Calculated properties

Q: What does hybrid DFT (HSE06) give for missing O atom near the interface of amorphous SiO₂ with amorphous InGaZnO₄ (d = 0.3 Å from interface 1 into a-SiO₂, first shell 1 In / 1 Si / 1 Zn) (remark: one site in one model; a metastable level; this method missed its lab check)?
A: The thermodynamic transition level ε(+1/0) relative to the valence band maximum of amorphous InGaZnO₄ is 2.39 eV, the (+1/0) charge transition level below the CBM of amorphous InGaZnO₄ is 0.23 eV, the thermodynamic transition level ε(+1/0) relative to the valence band maximum of amorphous SiO₂ is 2.79 eV and the (+1/0) charge transition level below the CBM of amorphous SiO₂ is 4.68 eV.